RPBE//r2SCAN+rVV10 predicts that the reaction GeH3SiH3(g) → GeH3* + SiH3* (dissociative adsorption) at neighbouring atoms of two dimers in one row (bare Si and bare Si) on otherwise H-covered Si(001)-2×1 (2.36 nm² cell) (remark: r2SCAN+rVV10 missed its lab check on barriers; other bonds change too; the product isn't quite the equation's) has an activation energy for the back reaction of 1.22 eV.
r2SCAN on HSE06 geometries gives Ga on Si's site next to interstitial K in α-quartz SiO2 in P3221 (charge +1, spin 1/2, about C1 symmetry, nucleus: Ga with 4 O at 1.75 to 1.93 Å, part of the defect, 1.93 Å from the atom with the most spin) (remark: HSE06, which gave the structure, may spread the hole too far) an e²qQ/h for ⁶⁹Ga of 49.1 MHz and an integrated spin magnetization in the atom's Voronoi volume of -0.011 electrons.
HSE06 ΔSCF on r2SCAN+rVV10 geometries predicts that a Cl atom (in Cl3Si; bonded to Si; one of 2 alike) of reacted SiCl4 (split into Cl3Si (on Hf and O) and Cl (on Hf)) on pristine monoclinic HfO2(001) (coverage 0.95 per nm²) (remark: its lab check passed, but had no case like this; the surface is metastable, as it has a lower form; includes a rearrangement of the slab; other products may be lower) has a Cl 2p3/2 BE (vs. E_vac of the adsorbate-free surface, one-point calibration to experiment) of 206.04 eV.